DFT results

| crystal | case | functional | remark | length of the newly formed Si-H bond in the product [Å] |
|---|---|---|---|---|
| Si₀.₅Ge₀.₅(100)-(2×1) with one H per dimer atom | etch step H(g) → H (on its neighbour Si), with the surface's Ge-Si parted (the first reaction of H• near the Ge-Si back bond of (*Si)2(*SiH)GeH), near the site: one Si atom starts bonded to Si at 2.35, Ge at 2.38, Ge at 2.40, Ge at 2.41 Å, 1.22 nm² cell | r2SCAN+rVV10 | one random arrangement of the alloy | 1.51 |